Simulation summary

Rb3Np2ZrSe6 (space group C2/m) was studied in r²SCAN+rVV10, where its dNN(Zr–Se) equals 2.76 Å, its dNN(Np–Se) equals 2.92 Å and its dNN(Rb–Se) equals 3.35 Å.
Within DFT (r2SCAN), Nb14WGa (space group P4/mmm) is found to have a dNN(Nb–W) of 2.81 Å, a smallest niobium–niobium separation d_min of 2.82 Å and a dNN(Nb–Ga) of 2.87 Å.
Cs3Mg2CdCl9 (space group P-3m1) was studied in r²SCAN+rVV10, where its dNN(Mg–Cl) equals 2.51 Å, its dNN(Cd–Cl) equals 2.62 Å and its dNN(Cs–Cl) equals 3.59 Å.
Within r²SCAN+rVV10, Sr3Ag4Sb4 (space group Immm) is found to have a dNN(Ag–Sb) of 2.81 Å, a dNN(Sr–Sb) of 3.33 Å and a dNN(Sr–Ag) of 3.40 Å.
FrAlBr4 (space group Pnma) was studied in r²SCAN+rVV10, where its dNN(Al–Br) equals 2.30 Å and its dNN(Fr–Br) equals 3.74 Å.
Within DFT (r2SCAN), Ba6AuSn2 (space group P2_1/c) is found to have a dNN(Ba–Au) of 3.21 Å and a dNN(Ba–Sn) of 3.55 Å.
Li2Mn2As2H (space group I4/mmm) was studied in DFT (r2SCAN), where its dNN(Mn–H) equals 1.95 Å, its dNN(Li–H) equals 2.35 Å and its dNN(Mn–As) equals 2.59 Å.
Within r²SCAN+rVV10, Cs2Bi2PuS6 (space group C2/m) is found to have a dNN(Pu–S) of 2.70 Å, a dNN(Bi–S) of 2.82 Å and a dNN(Cs–S) of 3.47 Å.
C8H5KO4 (space group Pca2_1) was studied in r²SCAN+rVV10, where its dNN(H–O) equals 1.04 Å, its dNN(H–C) equals 1.08 Å, its dNN(C–O) equals 1.23 Å, its smallest carbon–carbon separation d_min equals 1.39 Å and its dNN(K–O) equals 2.61 Å.
Within DFT (r2SCAN), Mg2CuAgAs2 (space group Pm) is found to have a dNN(Cu–As) of 2.48 Å, a dNN(Mg–Cu) of 2.54 Å, a dNN(Mg–Ag) of 2.64 Å and a dNN(Ag–As) of 2.65 Å.
Y2BC2 (space group I4/mmm) was studied in DFT (r2SCAN), where its dNN(B–C) equals 1.49 Å and its dNN(Y–C) equals 2.39 Å.
Within r²SCAN+U, LiAgPuO4 (space group Imma) is found to have a dNN(Pu–O) of 1.85 Å, a dNN(Li–O) of 2.01 Å and a dNN(Ag–O) of 2.14 Å.
Within DFT (r2SCAN), perovskite KZnF3 (space group Pm-3m) is found to have a dNN(Zn–F) of 2.02 Å and a dNN(K–F) of 2.86 Å.
Within r²SCAN+U, CaCu3Fe2Sb2O12 (space group Pn-3) is found to have a dNN(Cu–O) of 1.97 Å, a dNN(Sb–O) of 1.99 Å, a dNN(Fe–O) of 2.02 Å and a dNN(Ca–O) of 2.64 Å.
Within DFT (r2SCAN), GdErO2Se (space group P3m1) is found to have a dNN(Er–O) of 2.23 Å, a dNN(Gd–O) of 2.30 Å and a dNN(Er–Se) of 2.95 Å.
Mg4MnPd15 (space group P4/mmm) was studied in DFT (r2SCAN), where its dNN(Mn–Pd) equals 2.75 Å, its smallest palladium–palladium separation d_min equals 2.75 Å and its dNN(Mg–Pd) equals 2.77 Å.
Within DFT (r2SCAN), TiV5 (space group Cmmm) is found to have a smallest vanadium–vanadium separation d_min of 2.57 Å and a dNN(Ti–V) of 2.65 Å.
TaNbMn2 (space group P4/mmm) was studied in DFT (r2SCAN), where its dNN(Nb–Mn) equals 2.64 Å and its dNN(Ta–Mn) equals 2.64 Å.
Within DFT (r2SCAN), SrCa2Ag2Ge2 (space group R-3m) is found to have a dNN(Ag–Ge) of 2.72 Å, a dNN(Ca–Ge) of 2.99 Å and a dNN(Sr–Ag) of 3.44 Å.
Ru2AuGa3 (space group P4/mmm) was studied in DFT (r2SCAN), where its dNN(Ru–Ga) equals 2.54 Å and its dNN(Au–Ga) equals 2.78 Å.
Within r²SCAN+rVV10, C14H6N4O7 (space group P2_1) is found to have a dNN(C–H) of 1.08 Å, a dNN(C–O) of 1.21 Å, a dNN(O–N) of 1.22 Å, a dNN(C–N) of 1.32 Å and a smallest carbon–carbon separation d_min of 1.36 Å.
Hf6PdAs2 (space group P-62m) was studied in DFT (r2SCAN), where its dNN(Hf–Pd) equals 2.64 Å and its dNN(Hf–As) equals 2.82 Å.
Within r²SCAN+rVV10, CsMgAsS3 (space group P2_1/m) is found to have a dNN(As–S) of 2.24 Å, a dNN(Mg–S) of 2.42 Å and a dNN(Cs–S) of 3.47 Å.
Within DFT (r2SCAN), Mg2PtSn (space group P63/mmc) is found to have a dNN(Pt–Sn) of 2.66 Å and a dNN(Mg–Pt) of 2.76 Å.